Simulation summary

According to r2SCAN+rVV10//rev-vdW-DF2, the loss of one ligand from Ir(acac)2* to give Ir(acac)* + acac* on Ir(111) (acac: acetylacetonate) (remark: the same calculation in rev-vdW-DF2 missed its lab check; the barrier may be too low, as DFT didn't follow the whole path; DFT didn't follow the whole path; the saddle is mainly another motion than the bond's breaking) has a forward activation barrier from the adsorbed reactant of 1.04 eV.